Simulation summary

r²SCAN+rVV10 run on magnesium manganese telluride Mg3MnTe4 (I-42m) finished: shear modulus = 13 GPa, Young's modulus = 35 GPa